With r2SCAN, we obtain for the (011) surface of Nb2FeNiSi2 (Pmc21) a surface energy of 2.68 J/m².
Calculations on the (010) surface of Sr7Sn23Sb2O32 (P1) with r2SCAN yield a surface energy of 0.32 J/m².
With r2SCAN+rVV10, we obtain for the (101) facet of (CO2)(TeF6) (Cmmm, orthorhombic) a surface energy of 0.12 J/m².
With r2SCAN, we obtain for the (001) surface of LaInPb5 (Cm) a surface energy of 0.41 J/m².
Calculations on the (211) surface of Sr4Bi2Te (I-42d) with r2SCAN+rVV10 (remark: perhaps lowered by a distortion) yield a surface energy of 0.70 J/m².
With r2SCAN+rVV10, we obtain for the (101) facet of defect chalcopyrite zinc indium selenide a surface energy of 0.68 J/m².
Calculations on the (001) facet of Hf3Se2 (I4/mmm, tetragonal) with r2SCAN+rVV10 yield a surface energy of 0.26 J/m².
With r2SCAN, we obtain for the (110) facet of Na3CaCuMo3O12 (Ia-3, cubic) (remark: perhaps lowered by a distortion) a surface energy of 0.46 J/m².